compound  symmetry  method  remark  result
NbTaLi2O6  P4mm  DFT-r2SCAN  signs depend on the cell's orientation  piezoelectric coefficient d15 32.5 pC/N; piezoelectric coefficient d31 -4.2 pC/N; piezoelectric coefficient d33 22.8 pC/N
TiMnLiF6  P321  DFT-HSE06  -  high-frequency dielectric constant 2.31; RI 1.52; optical birefringence 0.002; below-gap reflectance 0.043; electronic contribution to the polarizability 7.55 Å³ per formula unit
KCO2N5  P21/c  DFT-r2SCAN  -  ν of the strongest IR band 1419 cm⁻¹; IR intensity of the most intense mode 366 km/mol; total IR intensity 1810 km/mol; highest longitudinal-optic (LO) polar mode frequency 1563 cm⁻¹
Zn4TeSe2S  I-42m  DFT-r2SCAN  signs depend on the cell's orientation  SHG coefficient d14 24.3 pm/V
CuInAl4S8  R3m  DFT-r2SCAN  -  largest thickness-shear coupling k² 0.1 %; max. e31,f (clamped film) 0.08 C m⁻²; (e31,f²/ε)_max 0.07 GPa
FeNbSb  F-43m  r2SCAN + spin-orbit coupling  The undoped crystal's own electrons and holes change the coefficient by 10 μV/K or more up to 10¹⁸ per cm³ at 600 K and up to 10¹⁹ at 900 K, and the second set's often at heavier doping and lower temperature too. Those values, of which some even have their sign reversed, hang on the gap, and on giving electrons and holes the same relaxation time. HSE06 gives these bands a gap of 1.25 eV  S (undoped, 600 K) -282 μV K⁻¹; S (undoped, 900 K) -176 μV K⁻¹
Al4SnO7  Pmn21  DFT-r2SCAN  -  low-frequency dielectric constant 7.1
Au3RbSe2  P-3m1  r2SCAN + spin-orbit coupling  -  a-axis Seebeck coefficient αa (undoped, T = 900 K) -41 μV K⁻¹; c-axis Seebeck coefficient αc (undoped, T = 900 K) -301 μV K⁻¹